First-principles data

the gas-phase dissociative electron attachment e⁻ + Al(AsH3) → Al⁻ + AsH3 / ωB97M-V//ωB97X-D3(BJ) (remark: not checked against measurements) / thermochemical threshold at 0 K: -0.17 eV
InGaZnO4 (amorphous, bare surface), O atom (bonded to H and C; donating an H bond to O) of intact adsorbed HCOOH, coverage 0.86 per nm² / r2SCAN ΔSCF on r2SCAN+rVV10 geometries (remark: its lab check passed, but had no case like this; one small patch, and a learned potential made the glass; at best metastable, as a reacted form is lower) / oxygen 1s ionisation energy referred to the adsorbate-free surface's vacuum level after calibration against a single measured line: 539.80 eV / XPS chemical shift of O 1s from the substrate component: 3.76 eV / initial-state contribution to the substrate-referenced oxygen 1s binding-energy shift: 2.03 eV / O 1s final-state shift vs. the substrate line: 1.73 eV
hexagonal gallium(III) nitride, P_N-V_N, charge -1, atom: Ga with 2 N at 1.99 Å, 1 P at 2.29 Å and 1 Ga at 2.49 Å, 1.7 Å from the defect / PBEsol ΔSCF on r2SCAN geometries (remark: such values missed their lab check, which had only other elements) / Ga 2p core-level shift (CLS) referenced to the ideal bulk crystal: -0.89 eV
2H-WSe2 [P63/mmc], Hf on W's site / G₀W₀@r2SCAN + r2SCAN+rVV10 relaxation energies (remark: spin-orbit coupling matters here, and is left out; less sure for a partly filled d or f shell; a lower state may be missing; not converged with the cell's size; not checked against measurements) / transition level ε(0/-) measured from the VBM: 0.32 eV
Si(100)-(2×1) with two H atoms per dimer, one at each end, Cl atom (bonded to Nb; Cl-Nb 2.33 Å; one of 4 alike) of intact adsorbed NbCl5, coverage 0.85 per nm² / HSE06 ΔSCF on r2SCAN+rVV10 geometries (remark: its lab check passed, but had no case like this; less sure, as electrons probably drifted into a level that the hole pulls down) / chlorine 2p3/2 ionisation energy referred to the adsorbate-free surface's vacuum level after calibration against a single measured line: 203.74 eV
Mo(110) (clean surface), H2 adsorbed on a full inhibitor layer of hexafluoroacetylacetone (enol) (bound by Hhfac → C5HO2F6* + ½ H2; 2.6 per nm²), 1.54 nm² cell / transition-state theory on rev-vdW-DF2//r2SCAN+rVV10 (remark: r2SCAN+rVV10 missed its lab check on layers' densities and losses) / Arrhenius E_des for intact molecular desorption at 250 °C: 0.28 eV / log10 of the molecular desorption rate constant in s⁻¹ at 150 °C: 11.8 / log10 of the molecular desorption rate constant in s⁻¹ at 250 °C: 12.4 / log10 of the molecular desorption rate constant in s⁻¹ at 350 °C: 12.9 / log10 of the molecular desorption rate constant in s⁻¹ at 450 °C: 13.2
1L SnS2 on 1L GaS with parallel alignment and AbbA-CaB stacking order, sites lettered from the bottom, anions in capitals, strained to a common lattice / rev-vdW-DF2 with spin-orbit coupling (remark: not checked against measurements) / calculated bandgap: 0.86 eV
Si-for-Hf substitution at the (010)-plane 180° ferroelectric domain wall in o-phase (Pca2_1) Hf0.5Zr0.5O2, with the tetragonal pattern kept and the polar layers in register, cations ordered in planes that alternate along c, charge 0, defect at (0, 0, 0) of the non-polar parent's cell, one defect per 53 Å² of wall, wall moving with oxygen staying in its cation tetrahedron / PBEsol on r2SCAN+rVV10 geometries (remark: not checked against measurements; the defect partly reverses its neighbours) / Eb (wall step through the defect, easier direction): 0.107 eV / domain-wall step barrier through the defect, harder direction: 0.382 eV / overall energy barrier for the domain wall to pass the defect, easier direction: 1.054 eV / overall migration barrier of the domain wall past the defect in the harder direction: 1.054 eV
F_O in amorphous In-Ga-Zn-O (In:Ga:Zn = 1:3:2), at an O site originally bonded to Ga at 1.86 Å, Ga at 1.89 Å, In at 2.19 Å, Fermi level at the conduction band minimum, against ½F2 and ½O2 / HSE06 (relaxed in HSE06) (remark: a learned potential made the glass; not checked against measurements; one site in one model) / formation energy in charge state +1: -0.19 eV
α-cristobalite SiO2(101) surface with 4.9 NH2/nm², band of the symmetric N-H stretch of weakly hydrogen-bonded NH2 bonded to Si (the higher in wavenumber of 2 such; 2 modes per cell) at the reacting site before the step N-H* + Hf(NEtMe)4 → N-Hf(NEtMe)3* + HNEtMe, 1.6 nm² cell / rev-vdW-DF2 (remark: one of several forms of this termination) / ⟨d⟩ of the stretching bonds: 1.026 Å
ZrAuGa [No. 187], r2SCAN structure / LAK / vF (Fermi-surface average): 4.11 ×10⁵ m/s
formation of adsorbed atomic Zn and adsorbed N(CH3)2 from Zn(N(CH3)2)* on W(110) / optB88-vdW//rev-vdW-DF2 (remark: this method puts whole depositions too far uphill) / reaction energy relative to isolated adsorbed species, without coadsorbate interactions: -0.44 eV
RuAl [Pm-3m], step along [1-10] on the (110) surface, unreconstructed, one layer high, from the vicinal (4 4 -1) surface with terraces 11.9 Å wide, second lowest-energy edge termination in PBEsol at midway chemical potentials, whose least coordinated atom is Ru with 7 neighbours, with 0.5 fewer Al atoms per period than the crystal and its terraces would have, for the Ru atom with 13 neighbours within 3.09 Å / DFT-PBEsol / atomic shift from the bulk-truncated position perpendicular to the vicinal plane (positive toward the vacuum): 0.28 Å / average bond length change relative to bulk: 1.4 % / centre of gravity of the occupied d states referenced to the Fermi energy: -2.41 eV
decomposition of adsorbed RuCl2(CO)2 to adsorbed RuCl2(CO) and adsorbed CO on the Ru(0001) surface / RPBE//rev-vdW-DF2 (remark: this method puts whole depositions too far uphill) / reaction energy relative to isolated adsorbed species, without coadsorbate interactions: 0.26 eV
monoclinic HfO2(010) between Pt(111) electrodes, Hf atom (bonded to 6 O at 2.04 to 2.36 Å and 1 Pt at 2.73 Å; 2.5 Å into the monoclinic HfO2(010) from the electrode's outer plane) in a stack / LAK ΔSCF on r2SCAN geometries (remark: atoms' shifts narrowly missed their lab check; one small model of the interface; the shift's zero is unsure by a few tenths of an eV; the frozen core made Hf's shifts 21% too large in test molecules) / Hf 4f core-level shift with respect to the mean binding energy 3–5.5 Å from the metal in m-HfO2(010): -0.37 eV
phosphorus atom replacing aluminum at the Σ3 [1-10](112) symmetric tilt grain boundary in NiAl of CsCl type, substituting on the most compressed Al site, one solute atom per 0.80 nm² / DFT (r2SCAN) (remark: not checked against measurements) / impurity segregation energy with respect to a substitutional lattice site in bulk NiAl (negative if bound): -0.10 eV
barium-doped HfO2 in the polar Pca2_1 phase, Ba on 3.12% of cation sites with compensating V_O on 1.56% of O sites, (001) film at +1% biaxial strain, one quasi-random Hf31BaO63 cell, uniform polarization reversal through the tetragonal structure / DFT (r2SCAN) (remark: not checked against measurements; the tetragonal structure is no minimum here, so the path may pass by others) / energy offset of the reversed-polarization state from the starting state, without dopant migration: 44.6 meV per formula unit / switched charge density along c divided by two (Ps): 43.1 μC/cm²
a-InGaZnO (In:Ga:Zn = 1:4:1), Ga atom (bonded to 4 O; 2.42 Å from the defect) (the lower in coupling of 2 such) at interstitial H (charge -1; as a hydroxyl; nearest metals Ga at 2.4 Å, Ga at 2.4 Å, Ga at 2.4 Å, Ga at 2.5 Å and Ga at 2.8 Å) / DFT (r2SCAN) (remark: such values missed their lab check; a learned potential made the glass; it may ionize in a larger cell; metals trap two of the electrons, and in HSE06 such forms are almost never as stable as charge +1) / ⁷¹Ga quadrupolar coupling constant C_Q: -18.4 MHz / EFG asymmetry parameter η: 0.26
N/Ni(100) with 4.2 N atoms nm⁻² adsorbed on the originally clean surface, removal of one surface atom as Ni(g), 0.96 nm² cell / r2SCAN+rVV10 (remark: not checked against measurements; an upper bound; its electronic state is in doubt) / removal energy at the easiest site found, with any ligands taken from the surface: 5.94 eV
the gas-phase reaction Ru(CH2CHCHCH2)(PhEt) → Ru(PhEt) + CH2CHCHCH2, PhEt: ethylbenzene / r2SCAN+rVV10//PBE0-D3(BJ) (remark: not checked against measurements) / ΔH_298K of reaction: 371.1 kJ mol⁻¹
SiH2 surface species on a NbSi2(10-12) slab with silicon termination / r2SCAN+rVV10//rev-vdW-DF2 (remark: the same calculation in rev-vdW-DF2 missed its lab check) / E_form using SiH4 gas and H2 gas as references: -0.86 eV
HfCl4 adsorbed on hydroxylated monoclinic HfO2(-111), with 2.3 terminal OH and 2.3 bridging OH per nm², coverage 0.76 per nm², intact / ωB97M-V//r2SCAN+rVV10 (remark: not checked against measurements; partly dissociated, with a bond stretched by over 18%; at best metastable, as a reacted form is lower in r2SCAN+rVV10; a bond of the surface opens) / adsorption energy, defined as E(adsorbate/surface) − E(surface) − E(free adsorbate): -3.36 eV
the gas-phase protolysis Ir(C2H4)2Cp + HCl → Ir(C2H4)2Cl + CpH / ωB97X-D3(BJ) / Ir–C interatomic distance for the bond that reacts in the first reactant: 2.19 Å / first-reactant Mayer bond order for the Ir–C bond that undergoes reaction: 1.98 / Ir Hirshfeld charge (first reactant): 0.20 e / r(H-Cl) for the reacting bond of reactant 2: 1.28 Å / Mayer bond order (MBO) of the reactive H–Cl bond in the second reactant: 0.99
the gas-phase oxidative addition Ir(EtCp) + H2O → IrH(EtCp)(OH) / PBE0-D3(BJ)//ωB97X-D3(BJ) (remark: the same calculation in ωB97M-V missed its lab check on activation energies; strong spin-orbit coupling is left out) / ΔH‡(298 K) relative to separated reactants on the triplet surface: -39.9 kJ mol⁻¹
clean TiN(100), inhibitor layer of pyrrole (bound by pyrrole → C4H4N* + ½ H2), 1.78 nm² cell / optB88-vdW//r2SCAN+rVV10 (remark: r2SCAN+rVV10 missed its lab check on layers' densities and losses) / saturation packing density, limited by available sites or by a loss of over 0.7 eV in energy gain relative to the first molecule: 3.9 molecules per nm²
[Ce(SO4)2(OH)(H2O)5]²⁻(aq), dodecahedral, doublet, ligand bound by 2 sulfuryl O; ligand, in any protonation state: sulfate / B3LYP-D4/C-PCM with 12 explicit outer waters / mean bond length from Ce to the ligand's sulfuryl O: 2.430 Å / mean Ce–O(hydroxido) bond length: 2.411 Å / Ce–water bond distance (avg.): 2.652 Å / number of hydrogen bonds accepted from the solute by outer-shell water molecules: 5 / number of H-bonds accepted from outer-shell waters: 14
cuprite dicopper oxide, Cl_O-H_i, in its lowest form at each charge / hybrid DFT (HSE06) (remark: the supercell may bias an open shell's anisotropy; not checked against measurements) / formation energy relative to the unstrained crystal at -1.5% hydrostatic volume strain, charge -1, Fermi energy at the valence band edge: 5 meV / ΔEf at -2% biaxial strain in the (001) plane, lowest-energy defect orientation, q = -1, EF = E_VBM: -81 meV / change in defect formation energy at -1% strain under uniaxial stress along [110] for charge state -1, most favorable orientation, Fermi level at the VBM: -74 meV / change in defect formation energy at +1% strain under uniaxial stress along [110] for charge state -1, most favorable orientation, Fermi level at the VBM: -59 meV
aqueous cleavage of the Si-C bond of Si(OH)3-CH2SiH3 (a cluster model of SiC or SiCO) by two HF, 3 further explicit waters, etchant at 1 mol/L, its parts already together, associative path / ωB97M-V/C-PCM//B3LYP-D4 (remark: this method missed its lab check; the change with temperature is unreliable) / common logarithm of the transition-state theory (TST) rate per bond per second with 1 molar pre-associated etchant at 80 °C: -14.3
metathesis reaction MoOF4 + AlH(CH3)2 → MoH(O)F3 + Al(CH3)2F in the gas phase / ωB97X-D3(BJ) / newly formed Al–F bond distance in product 2: 1.67 Å / Al–F Mayer bond order in the second product (new bond): 1.06 / Hirshfeld charge of the aluminum atom in the second product: 0.65 e
3C-SiC [F-43m], O on C's site, charge +1, 1 unpaired electron, no free-carrier scattering, 1e20 defects/cm³ / r2SCAN + T-matrix and Boltzmann transport (remark: this method missed its lab check on dopants that give free carriers; the defect's scattering is probably a little low; leaves out scattering by the defect's spin or reorientation) / mean phonon scattering rate at 2 THz due solely to defect-induced IFC changes: 0.79 ns⁻¹ / mean phonon scattering rate at 3 THz due solely to defect-induced IFC changes: 7.3 ns⁻¹ / mean phonon scattering rate at 4 THz due solely to defect-induced IFC changes: 99 ns⁻¹ / mean phonon scattering rate at 6 THz due solely to defect-induced IFC changes: 89 ns⁻¹ / mean phonon scattering rate at 8 THz due solely to defect-induced IFC changes: 39 ns⁻¹ / mean phonon scattering rate at 12 THz due solely to defect-induced IFC changes: 76 ns⁻¹
pseudomorphic Ni film on Pt(111), 3 monolayers / r2SCAN+rVV10 (remark: the slab's magnetism may be an artefact) / work function, φ: 4.30 eV / nearest-neighbour distance between first-layer atoms and substrate Pt atoms: 2.58 Å / Bader charge per atom in the first layer: 0.26 e / abs(μ_spin) per atom (Hirshfeld, top layer): 0.98 μ_B / first moment of the top layer's d-projected DOS relative to EF: -1.77 eV
amorphous TiO2 surface with an OH density of 4.1 nm⁻², (ethylcyclopentadienyl)(pyrrolyl)ruthenium adsorbed, 1.46 nm² cell, gas at 10 Pa / transition-state theory on optB88-vdW//r2SCAN+rVV10 (remark: not checked against measurements; one patch of a glass that a learned potential made) / log₁₀ of the equilibrium fractional surface coverage of the undissociated molecule at 250 °C, reactions excluded: 0.0